{"formula": "tetragonal SnF4(001) on a tetragonal Bi2O2Se(103) substrate", "xc": "r2SCAN+rVV10", "work per unit area to separate the interface into two free surfaces [J/m^2]": 0.369, "d_min (film–substrate) [angstrom]": 2.69, "interface dipole Δ [eV]": 1.85}
{"formula": "monoclinic LuNbO4(22-1) on an orthorhombic Ag3AsS4(010) substrate", "xc": "r2SCAN+rVV10", "work per unit area to separate the interface into two free surfaces [J/m^2]": 0.745, "d_min (film–substrate) [angstrom]": 2.32, "interface dipole Δ [eV]": -0.0985}
{"formula": "MAX-phase Ti2AlN(0001) on a monoclinic SrGa4O7(110) substrate", "xc": "r2SCAN+rVV10", "remark": "this method failed a lab check: work of separation", "work per unit area to separate the interface into two free surfaces [J/m^2]": 2.75}
{"formula": "rhombohedral Sb(0001) on a rhombohedral Bi2Te3(0001) substrate", "xc": "r2SCAN+rVV10", "remark": "this method failed a lab check: work of separation", "work per unit area to separate the interface into two free surfaces [J/m^2]": 0.412}
{"formula": "Fm-3m PbSe(111) on R-3c Cr2O3(0001)", "xc": "r2SCAN+rVV10", "work per unit area to separate the interface into two free surfaces [J/m^2]": 0.780, "d_min (film–substrate) [angstrom]": 2.52, "interface dipole Δ [eV]": 0.779}
{"formula": "Au(111)–TiO2(101) (anatase structure) interface", "xc": "r2SCAN+rVV10", "remark": "this method failed a lab check: a work of adhesion's change between two substrates", "reversible work per unit area to separate the interface into two free surfaces [J/m^2]": 0.580, "Wad (capped at 2γ_metal) [J/m^2]": 0.576, "contact angle θ [degrees]": 122, "measured": "Au on TiO2: work of adhesion = 0.71 J/m² ((110) face, solid metal particles, ultrahigh vacuum, HRSEM particle shape)"}
{"formula": "rhombohedral KLaO2(10-14) on a brownmillerite-type Ca2Al2O5(110) substrate", "xc": "r2SCAN+rVV10", "work per unit area to separate the interface into two free surfaces [J/m^2]": 1.28, "d_min (film–substrate) [angstrom]": 1.76, "interface dipole Δ [eV]": -0.160}
{"formula": "P63mc BeO(10-10) on Fm-3m BaS(100), fit 2", "xc": "r2SCAN+rVV10", "work per unit area to separate the interface into two free surfaces [J/m^2]": 1.04, "d_min (film–substrate) [angstrom]": 2.32, "interface dipole Δ [eV]": 1.27}
{"formula": "fcc Al(111) on a tetragonal Sr2Nb5O9(001) substrate, lattice match 2", "xc": "r2SCAN+rVV10", "work per unit area to separate the interface into two free surfaces [J/m^2]": 1.07, "d_min (film–substrate) [angstrom]": 1.98, "junction contact potential [eV]": 1.15}
{"formula": "Fm-3m Co(111) on P63/mmc Mg(0001)", "xc": "r2SCAN+rVV10", "work per unit area to separate the interface into two free surfaces [J/m^2]": 2.71, "d_min (film–substrate) [angstrom]": 2.51, "junction contact potential [eV]": 1.47}
{"formula": "orthorhombic LaGaO3(001) on a cubic Si(100) substrate, lattice match 4", "xc": "r2SCAN+rVV10", "work per unit area to separate the interface into two free surfaces [J/m^2]": 1.95, "d_min (film–substrate) [angstrom]": 1.70, "interface dipole Δ [eV]": -1.94}
{"formula": "Fd-3m YPt2(100) on Cmcm Pd3Te2(010)", "xc": "r2SCAN+rVV10", "work per unit area to separate the interface into two free surfaces [J/m^2]": 3.06, "d_min (film–substrate) [angstrom]": 2.66, "junction contact potential [eV]": -2.12}